Calculated properties

According to one-shot HSE06 on r²SCAN+rVV10 orbitals and geometries, an antipolar Pbca HfO2 (100) slab in vacuum (6 cation layers) (indexed on a 10.0 × 5.2 × 5.0 Å cell, 1×2 cell, bare) (remark: not checked against measurements) has an E_surf (mean of both faces) of 1.9 J/m^2, an excess energy over the monoclinic bulk crystal (space group P21/c) of 585.2 meV per cation and a parent-crystal ΔE vs. bulk monoclinic (P21/c) of 56.9 meV per cation. At the ωB97M-V/SMD//B3LYP-D4 level, Si–H bond breaking by F⁻ attack on Si(GeH3)(OH)2-H in water (cluster model for SiGe) (3 further explicit waters, etchant at 1 mol/L, an alternative to the lowest path found, associative path) (remark: this method missed its lab check) shows a ΔG‡(25 °C, largest rise from reactants or any earlier minimum) of 77.4 kJ mol⁻¹. At the HSE06 hybrid DFT level, substitutional molybdenum (Mo(Si)) in Si (charge -1, spin 1/2, about D2d symmetry, nucleus: Si with 4 Si at 2.35 to 2.36 Å, 3.87 Å from the atom with the most spin, mean of 8 alike) (remark: the isotropic part lacks core polarization) shows a smallest-magnitude principal value of the ²⁹Si hyperfine tensor of 1.00 MHz, a median-magnitude eigenvalue of A(²⁹Si) of 3.17 MHz and a ²⁹Si HF tensor principal value Aii (largest in magnitude) of 3.21 MHz. At the ωB97M-V/SMD//B3LYP-D4 with 12 explicit outer waters level, the aqueous [Cu(C4H4O6)(H2O)2]⁻ ion (roughly seesaw, singlet, ligand bound by 2 alcohol OH, protonated at coordinated alcohol O ×2; ligand, in any protonation state: L-tartrate) shows an intrinsic atomic orbital charge summed over the explicit outer waters of -0.22 e. At the HSE06 hybrid DFT level, H interstitial close to the Si(110)/SiO2 interface (0.0 Å into the Si from interface 2, bonded to 1 O at charge +1, bonded to 1 Si at charge -1) (remark: one site in one model; one charge is only metastable; a charge may be bound only by the small cell; its depth differs with its charge; this method missed its lab check; includes rebonding) shows a configuration coordinate displacement ΔQ for the +1/0 transition of 5.8 amu^½ Å. According to r2SCAN meta-GGA, a tin-on-arsenic substitution (Sn(As)) in GaAs (charge -1) has an avg. Bader charge (4 Ga sites, 2.5 Å from defect center) of 0.47 e, an avg. Bader charge (3 As sites, 4.0 Å from defect center) of -0.67 e and an avg. Bader charge (9 As sites, 4.1 Å from defect center) of -0.67 e. At the optB88-vdW//rev-vdW-DF2 level, the reaction tmeda* + O* → CH3N(CH3)CH2CHN(CH3)CH3* + OH* on Ni(111) (tmeda: tetramethylethylenediamine) (remark: the same calculation in rev-vdW-DF2 missed its lab check) shows an activation barrier with respect to the separately adsorbed reactants of 1.46 eV. At the LAK on r²SCAN geometries level, an In atom (with a share of the trapped electrons; neighbours O at 2.13, 2.25, 2.29 and 2.64 Å; nearest metal In at 2.85 Å; 1.93 Å from the defect) at an O vacancy holding one H (charge -1; as H on metal; the missing O was bonded to 2 In and 1 Ga; nearest metals In at 1.9 Å, Ga at 1.9 Å, In at 2.1 Å, Zn at 3.9 Å and Zn at 3.9 Å) in InGaZnO4 (amorphous, low density, 5.53 g/cm³) (remark: such values missed their lab check, which had only other elements; a learned potential made the glass; metals trap two of the electrons, and in HSE06 such forms are almost never as stable as charge +1) shows a ¹¹⁵In nuclear quadrupole coupling constant (C_Q) of 335 MHz and a quadrupole asymmetry parameter η of 0.76. According to transition-state theory on rev-vdW-DF2//r²SCAN+rVV10, the reaction O-H* + MoOCl4 → O-MoOCl3* + HCl on TiN(111) capped by 1 ML O in the next-layer N positions, with one in three O bearing H (0.93 nm² cell, gas at 10 Pa) (remark: this method missed its lab check on sticking probabilities; a lower path may exist; includes a rearrangement of the surface; with estimated vibrations) has a log10 of the net rate per site in s⁻¹ at 150 °C, ignoring competing reactions of 4.2, a log10 of the net rate per site in s⁻¹ at 250 °C, ignoring competing reactions of 4.2, a log10 of the net rate per site in s⁻¹ at 350 °C, ignoring competing reactions of 4.1 and a log10 of the net rate per site in s⁻¹ at 450 °C, ignoring competing reactions of 4.1. At the PBEsol ΔSCF on r²SCAN+rVV10 geometries level, a Cl atom (in AlCl2; bonded to Al) of reacted AlCl3 (split into AlCl2 (on O and Zr) and Cl (on Zr)) on bare monoclinic-phase ZrO2 (-111) substrate (coverage 0.75 per nm²) (remark: not checked against measurements; other products may be lower) shows a Cl 2p3/2 core-level shift (CLS) from the line of Cl bound to Al in gas-phase AlCl3 of -2.59 eV. At the binary-encounter-Bethe (BEB) theory on Hartree-Fock orbitals with an ωB97M-V threshold level, gaseous MoEtCl3 (name: trichloro(ethyl)molybdenum) (remark: not checked against measurements; Hartree-Fock's electronic state may differ from DFT's) shows an electron-impact ionization rate constant (Maxwellian EEDF, Te = 2 eV) of 4.1e-16 m³/s, an electron-impact ionization rate constant (Maxwellian EEDF, Te = 3 eV) of 3.3e-15 m³/s, an electron-impact ionization rate constant (Maxwellian EEDF, Te = 5 eV) of 2.3e-14 m³/s and an electron-impact ionization rate constant (Maxwellian EEDF, Te = 10 eV) of 1.3e-13 m³/s. At the PBE0-D3(BJ)/SMD//B3LYP-D4 level, the oxidation of the Ge–Ge bond in the germanium cluster model GeH2(GeH3)–GeH3 by ClO⁻ in aqueous solution (3 further explicit waters, etchant at 1 mol/L, one-step oxidation) (remark: this method missed its lab check; ωB97M-V's barriers for Ge and SiGe are far above those from measured etch rates) shows a ΔG‡(25 °C, largest rise from reactants or any earlier minimum) of 113.7 kJ mol⁻¹ and a common logarithm of the transition-state theory (TST) rate per bond per second in 1 molar etchant at 25 °C of -7.1. According to r2SCAN meta-GGA, β-phase Ga2O3 (C2/m) at a doping level of 3.2×10²¹ cm⁻³ (F substituting for 5.56% of the O atoms) (periodic array of neutral dopants, site beside 3 Ga (1 of them tetrahedral), at the undoped r2SCAN lattice, site symmetry m, no spin-orbit coupling) (remark: not checked against measurements; another form is close in energy, and other methods may prefer it) has a doped-to-undoped band velocity ratio at the Fermi surface, corrected for supercell band folding of 0.99, a spectral weight of the unfolded band at the Fermi surface of 94 %, a proportion of the band's wavefunction weight on F sites at E = EF of 3.2 % and a percentage contribution of the replaced atom to the undoped band at the Fermi level of 3.3 %. At the PBE0-D3(BJ) level, the gas-phase reaction ZnEt2 + HF → ZnEtF + C2H6 shows a magnitude of the imaginary vibrational frequency at the first-order saddle point of 1002 1/cm, an internuclear distance of the partially broken F-H bond in the activated complex of 1.161 Å, an internuclear distance of the partially broken Zn-C bond in the activated complex of 2.123 Å, a r‡(C···H), forming of 1.423 Å and a r‡(Zn···F), forming of 2.099 Å. According to B2GP-PLYP-D3(BJ)//ωB97X-D3(BJ), the gas-phase dissociative electron attachment e⁻ + RuOCl2 → RuCl2 + O⁻ (remark: not checked against measurements; a ground state's spin is unsure) has a thermochemical reaction threshold ΔE(0 K) of 3.33 eV. According to rev-vdW-DF2, the reaction COH* → CO* + H* on Al/Ni-terminated NiAl(110) has an oxygen-hydrogen distance in the activated complex (bond being broken) of 1.35 Å, a ν‡ (magnitude of the imaginary frequency, fixed slab) of 1452 1/cm, a net atomic Bader charges summed over the adsorbate in the transition state of -1.65 e and an E_ZPE(TS) − E_ZPE(IS) of -0.18 eV.